Sr$_2$CaAsPO$_8$ (R3m) by mBEEF -> energy at which optical absorption first reaches 10 per micrometre 6.470 eV, R at 589 nm 7.684 %, n(589 nm) 1.767, optical constant k at λ = 589 nm 0.000, n(193 nm) 2.198, optical constant k at λ = 193 nm 0.140
GeTiO$_3$ (P4mm), lattice fixed to that of GeZrO$_3$ by PBEsol -> energy at which optical absorption first reaches 10 per micrometre 2.749 eV, R at 589 nm 22.61 %, n(589 nm) 2.813, optical constant k at λ = 589 nm 0.000, n(193 nm) 2.341, optical constant k at λ = 193 nm 2.383
Sr$_2$ZrO$_2$Se$_2$ (I4/mmm), lattice fixed to that of Sr$_2$ZrO$_2$S$_2$ by PBEsol -> energy at which optical absorption first reaches 10 per micrometre 2.429 eV, R at 589 nm 25.12 %, n(589 nm) 2.967, optical constant k at λ = 589 nm 0.338, n(193 nm) 2.409, optical constant k at λ = 193 nm 1.847
GaSe (gallium monoselenide) (Pnnm) by GW (G0W0@r2SCAN) -> energy at which optical absorption first reaches 10 per micrometre 2.578 eV, R at 589 nm 34.09 %, n(589 nm) 3.806, optical constant k at λ = 589 nm 0.000, n(193 nm) 1.752, optical constant k at λ = 193 nm 2.526; vs experimental value: GaSe (phase not stated): refractive index = 2.75 (single crystal, at 1547 nm)
pyrochlore Lu$_2$Pt$_2$O$_7$ by r2SCAN -> energy at which optical absorption first reaches 10 per micrometre 3.188 eV, R at 589 nm 22.84 %, n(589 nm) 2.831, optical constant k at λ = 589 nm 0.000, n(193 nm) 1.837
Mg$_4$ZnHgAs$_4$ (P3m1), uniaxial strain ε = -1.5% along [0001] by LDA -> energy at which optical absorption first reaches 10 per micrometre 1.372 eV, R at 589 nm 44.76 %, n(589 nm) 4.564, optical constant k at λ = 589 nm 1.446, n(193 nm) 0.899, optical constant k at λ = 193 nm 2.447
Ge2SiN4 (I-42d) by PBEsol -> energy at which optical absorption first reaches 10 per micrometre 4.344 eV, R at 589 nm 17.47 %, n(589 nm) 2.436, optical constant k at λ = 589 nm 0.000, n(193 nm) 2.846, optical constant k at λ = 193 nm 1.088
PbBi2S4 (Cmcm) by MS-B86bl -> energy at which optical absorption first reaches 10 per micrometre 1.747 eV, R at 589 nm 47.92 %, n(589 nm) 5.183, n(193 nm) 0.892, optical constant k at λ = 193 nm 1.720
wurtz-stannite CZSiS by MGGAC -> energy at which optical absorption first reaches 10 per micrometre 3.445 eV, R at 589 nm 20.26 %, n(589 nm) 2.637, optical constant k at λ = 589 nm 0.001, n(193 nm) 2.594, optical constant k at λ = 193 nm 1.237
orthorhombic plumbous oxide by DD-RSH-CAM -> energy at which optical absorption first reaches 10 per micrometre 3.828 eV, R at 589 nm 18.56 %, n(589 nm) 2.514, optical constant k at λ = 589 nm 0.000, n(193 nm) 1.997, optical constant k at λ = 193 nm 1.676; vs experimental value: refractive index = 2.61 (massicot, at 589 nm)
BaSr$_3$O$_8$ (Pmm2), under +3.38% shear between [001] and [100] by TASK -> energy at which optical absorption first reaches 10 per micrometre 7.733 eV, R at 589 nm 5.284 %, n(589 nm) 1.597, optical constant k at λ = 589 nm 0.000, n(193 nm) 1.742, optical constant k at λ = 193 nm 0.008
Ge$_3$SeTe$_2$ (I4/mmm) by LDA -> energy at which optical absorption first reaches 10 per micrometre 0.640 eV, R at 589 nm 76.99 %, n(589 nm) 3.365, optical constant k at λ = 589 nm 6.280, n(193 nm) 1.752, optical constant k at λ = 193 nm 1.842
BaPb$_2$Te$_3$ (P$\bar{3}$m1), +0.5% (0001) biaxial strain by LDA -> energy at which optical absorption first reaches 10 per micrometre 1.752 eV, R at 589 nm 53.55 %, n(589 nm) 5.838, optical constant k at λ = 589 nm 1.875, n(193 nm) 1.393, optical constant k at λ = 193 nm 1.244
LaAlTa$_2$O$_8$ (P2) by r2SCAN -> energy at which optical absorption first reaches 10 per micrometre 4.700 eV, R at 589 nm 14.11 %, n(589 nm) 2.203, optical constant k at λ = 589 nm 0.000, n(193 nm) 2.211, optical constant k at λ = 193 nm 1.202
Sr3GeO (Pnma), at 2 GPa by r2SCAN (remark: doubtful: the k-mesh, or the interpolation on it, may be too coarse) -> energy at which optical absorption first reaches 10 per micrometre 0.991 eV, R at 589 nm 36.92 %, n(589 nm) 3.710, optical constant k at λ = 589 nm 1.157
cubic potassium cadmium trifluoride by r2SCAN -> energy at which optical absorption first reaches 10 per micrometre 5.958 eV, R at 589 nm 3.637 %, n(589 nm) 1.471, optical constant k at λ = 589 nm 0.000, n(193 nm) 1.724, optical constant k at λ = 193 nm 0.270; vs experimental value: KCdF3 (Pnma): refractive index = 1.46 (at 589 nm)
Ba$_3$As$_2$S$_8$ (P$\bar{3}$m1), +1.5% (0001) biaxial strain by PBEsol -> energy at which optical absorption first reaches 10 per micrometre 2.863 eV, R at 589 nm 23.12 %, n(589 nm) 2.838, optical constant k at λ = 589 nm 0.188, n(193 nm) 2.022, optical constant k at λ = 193 nm 2.125
PtZr$_2$S$_3$Se$_3$ (R3), lattice fixed to that of HfZr$_2$S$_3$Se$_3$ by HSE06+D3(BJ) -> energy at which optical absorption first reaches 10 per micrometre 2.004 eV, R at 589 nm 42.84 %, n(589 nm) 4.562, optical constant k at λ = 589 nm 0.995, n(193 nm) 1.727, optical constant k at λ = 193 nm 1.742
BNH5Cl (Cmc21) by r2SCAN+rVV10 -> energy at which optical absorption first reaches 10 per micrometre 7.114 eV, R at 589 nm 6.255 %, n(589 nm) 1.667, optical constant k at λ = 589 nm 0.000, n(193 nm) 1.985, optical constant k at λ = 193 nm 0.008
CsInBiH (P3m1) by r2SCAN+rVV10 -> energy at which optical absorption first reaches 10 per micrometre 1.611 eV, R at 589 nm 30.98 %, n(589 nm) 3.356, optical constant k at λ = 589 nm 0.687, n(193 nm) 0.836, optical constant k at λ = 193 nm 1.738
Ba$_2$BiSbO$_6$ (R$\bar{3}$), -0.5% (0001) biaxial strain by r2SCAN -> energy at which optical absorption first reaches 10 per micrometre 3.305 eV, R at 589 nm 15.97 %, n(589 nm) 2.332, optical constant k at λ = 589 nm 0.000, n(193 nm) 2.184, optical constant k at λ = 193 nm 0.828
RhBiSe (P2$_1$3), at 3 GPa by r2SCAN -> energy at which optical absorption first reaches 10 per micrometre 1.075 eV, R at 589 nm 53.01 %, n(589 nm) 4.087, optical constant k at λ = 589 nm 2.986, n(193 nm) 1.204, optical constant k at λ = 193 nm 1.706
AgH4WNTe4 (I-4) by rev-vdW-DF2 -> energy at which optical absorption first reaches 10 per micrometre 0.883 eV, R at 589 nm 37.83 %, n(589 nm) 2.968, optical constant k at λ = 589 nm 1.831, n(193 nm) 1.765, optical constant k at λ = 193 nm 1.782
Y2SiCrO8 (I-4), at 2 GPa by PBEsol -> energy at which optical absorption first reaches 10 per micrometre 2.031 eV, R at 589 nm 23.02 %, n(589 nm) 2.720, optical constant k at λ = 589 nm 0.543, n(193 nm) 2.411, optical constant k at λ = 193 nm 0.796